First-principles data

Crystal & System & Theory & Remark & Segregation energy from a substitutional site in bulk Mo (negative if bound) [eV] \\
\hline
Pt at the Σ17 (530)[001] STGB in bcc Mo & solute on the Mo site 1.9 Å away from the interface plane, boundary area of 0.87 nm² per solute atom & r²SCAN & this method missed its lab check & -0.93 \\